With HSE06, we obtain for As1 Ga1 In2 Sb2 (Imm2, #44) (remark: doubtful: it includes the strain energy of another functional's geometry) a ΔHf of -0.25 eV/atom.
Calculations on As1 Bi3 Y4 (Cmmm, #65) with LDA yield a ΔHf of -1.18 eV/atom.